crystal; space group; system; theory; result
ordered GaAs0.125Sb0.875; P2, No. 3; point defect As(Ga)^{×} (site 2 of 4), supercell of 32 atoms; mBEEF; computed occupied-unoccupied gap 0.000 eV
BaRuSbO6; P312; neutral Ru interstitial, 27-atom cell; HSE06; "computed occupied-unoccupied gap 0.835 eV; cell spin magnetic moment 7 μB; maximum site-projected spin moment 1.704 μB"